{"compound": "CsNaPdH2", "space_group": "I4mm", "method": "DFT (r2SCAN)", "calculated smallest valence-to-conduction band separation at the same k-point [eV]": 1.17}
{"compound": "KCu(CO3)F", "space_group": "Pmc21", "method": "hybrid DFT (HSE06)", "calculated smallest valence-to-conduction band separation at the same k-point [eV]": 3.82}
{"compound": "Mg4VO5", "space_group": "I4/m", "method": "GW (G0W0@r2SCAN)", "calculated smallest valence-to-conduction band separation at the same k-point [eV]": 3.58, "calculated band-gap energy (incl. SOC) [eV]": 3.56, "quasi-particle pole strength at the valence band top": 0.75, "quasiparticle renormalization factor Z at the CBM": 0.84}
{"compound": "monoclinic Na2SbAsTe4", "space_group": "P2/m", "method": "r2SCAN+rVV10", "calculated smallest valence-to-conduction band separation at the same k-point [eV]": 1.09, "calculated band-gap energy (incl. SOC) [eV]": 0.60}
{"compound": "orthorhombic bismuth thiophosphate", "space_group": "Ibca", "method": "hybrid DFT (HSE06)", "calculated smallest valence-to-conduction band separation at the same k-point [eV]": 2.29, "calculated band-gap energy (incl. SOC) [eV]": 1.87, "calculated direct band gap with SOC [eV]": 1.87}
{"compound": "monoclinic SnGe2F8", "space_group": "C2/m", "method": "hybrid DFT (HSE06)", "calculated smallest valence-to-conduction band separation at the same k-point [eV]": 4.79, "calculated band-gap energy (incl. SOC) [eV]": 4.68, "calculated direct band gap with SOC [eV]": 4.79}
{"compound": "olivine-type Cd2GeO4", "space_group": "Pnma", "method": "DFT (r2SCAN)", "calculated smallest valence-to-conduction band separation at the same k-point [eV]": 1.75}
{"compound": "orthorhombic AlLiRb2P2", "space_group": "Ibam", "method": "hybrid DFT (HSE06)", "calculated smallest valence-to-conduction band separation at the same k-point [eV]": 2.86, "calculated band-gap energy (incl. SOC) [eV]": 2.62}
{"compound": "Ta2VO6", "space_group": "C2/m", "method": "GW (G0W0@r2SCAN)", "calculated smallest valence-to-conduction band separation at the same k-point [eV]": 2.47, "calculated band-gap energy (incl. SOC) [eV]": 2.36, "quasi-particle pole strength at the valence band top": 0.67, "quasiparticle renormalization factor Z at the CBM": 0.77}
{"compound": "monoclinic InZnNaF4", "space_group": "P21/m", "method": "hybrid DFT (HSE06)", "calculated smallest valence-to-conduction band separation at the same k-point [eV]": 4.49, "calculated band-gap energy (incl. SOC) [eV]": 4.38}
{"compound": "Tl2PrPmS4", "space_group": "P2/m", "method": "hybrid DFT (HSE06)", "remark": "4f levels left out", "calculated smallest valence-to-conduction band separation at the same k-point [eV]": 2.24, "calculated band-gap energy (incl. SOC) [eV]": 2.10, "calculated direct band gap with SOC [eV]": 2.23}
{"compound": "Gd(IO3)3", "space_group": "P21/c", "method": "hybrid DFT (HSE06)", "calculated smallest valence-to-conduction band separation at the same k-point [eV]": 4.99, "calculated band-gap energy (incl. SOC) [eV]": 4.90}
{"compound": "orthorhombic BaB2S6", "space_group": "Cmce", "method": "hybrid DFT (HSE06)", "calculated smallest valence-to-conduction band separation at the same k-point [eV]": 3.66, "calculated band-gap energy (incl. SOC) [eV]": 3.60}
{"compound": "KAcCoO4", "space_group": "P21/m", "method": "hybrid DFT (HSE06)", "calculated smallest valence-to-conduction band separation at the same k-point [eV]": 3.17, "calculated band-gap energy (incl. SOC) [eV]": 3.16}
{"compound": "triclinic Ag6SeSF2", "space_group": "P1", "method": "GW (G0W0@r2SCAN)", "calculated smallest valence-to-conduction band separation at the same k-point [eV]": 1.92, "quasi-particle pole strength at the valence band top": 0.75, "quasiparticle renormalization factor Z at the CBM": 0.77, "calculated band-gap energy (incl. SOC) [eV]": 1.32, "calculated direct band gap with SOC [eV]": 1.88}
{"compound": "trigonal PdZn2Rb3F9", "space_group": "P-3m1", "method": "hybrid DFT (HSE06)", "calculated smallest valence-to-conduction band separation at the same k-point [eV]": 3.82}